Within AM05, ZrRuAuZn [No. 119] is found to have a formation energy of -0.37 eV atom⁻¹.

InAl4Sb5 [No. 160] was studied in optB88-vdW (remark: doubtful: it includes the strain energy of another functional's geometry), where its formation energy equals -0.20 eV atom⁻¹.

Within DFT (PBEsol), SrZn2O3 [Immm] is found to have a formation energy of -1.91 eV atom⁻¹.

Sc2NO [R-3m] was studied in DFT (PBEsol), where its formation energy equals -2.68 eV atom⁻¹.

La3Zn2Si [No. 123] was studied in DFT (PBEsol), where its formation energy equals -0.36 eV atom⁻¹.

ZnNS3 [No. 12] was studied in r2SCAN+D3(BJ), where its formation energy equals 0.07 eV atom⁻¹.

Within SCAN, IrPtGe [No. 216] (remark: doubtful: it includes the strain energy of another functional's geometry) is found to have a formation energy of -0.37 eV atom⁻¹.

Within TPSS, MnPd7 [No. 225] (remark: not the ground state; doubtful: it includes the strain energy of another functional's geometry) is found to have a formation energy of -0.13 eV atom⁻¹.

Within optB88-vdW, HfZrTiSe6 [No. 149] is found to have a formation energy of -1.36 eV atom⁻¹.

Cu2P [No. 225] was studied in hybrid DFT (HSE06), where its formation energy equals -0.09 eV atom⁻¹.

MgRhSb [No. 216] was studied in hybrid DFT (HSE06), where its formation energy equals -0.66 eV atom⁻¹.

Zr3PdZn2 [No. 123] was studied in MACE-MPA-0 (machine-learned potential), where its formation energy equals -0.39 eV atom⁻¹.

Sn2GeSiAs4 [No. 121] was studied in PET-MAD-S 1.6 (machine-learned potential), where its formation energy equals 0.19 eV atom⁻¹.

CsAgC2 [No. 131] was studied in DFT (PBEsol), where its formation energy equals 0.42 eV atom⁻¹.

cubic double perovskite Sr2AlNbO6 was studied in hybrid DFT (HSE06), where its formation energy equals -3.15 eV atom⁻¹.

Within DFT (r2SCAN), SnHgS2 [C2] (remark: doubtful: it relaxed to a cell whose proportions differ from the given one's by over 8%) is found to have a formation energy of -0.31 eV atom⁻¹.

Within DFT (PBEsol), V4Fe5CoAl2 [No. 139] is found to have a formation energy of -0.34 eV atom⁻¹.

Within vdW-DF-cx, MgFe2SiP [No. 107] (remark: doubtful: it includes the strain energy of another functional's geometry) is found to have a formation energy of -0.51 eV atom⁻¹.

Within r2SCAN+D3(BJ), TaW3N4 [No. 35] (remark: doubtful: it includes the strain energy of another functional's geometry) is found to have a formation energy of -0.52 eV atom⁻¹.

Within DFT (PBEsol), PbWF6 [No. 149] is found to have a formation energy of -2.25 eV atom⁻¹.

CsNaIn2Si2 [P4mm] was studied in PET-MAD-S 1.6 (machine-learned potential), where its formation energy equals -0.01 eV atom⁻¹.

TiPdNiGa [No. 216] was studied in DFT (r2SCAN), where its formation energy equals -0.58 eV atom⁻¹.

LaIrGeN [No. 129] was studied in PET-OMat-S (machine-learned potential), where its formation energy equals -0.93 eV atom⁻¹.

Within RPA@r2SCAN, LaSc2NC2 [No. 164] is found to have a formation energy of -0.49 eV atom⁻¹.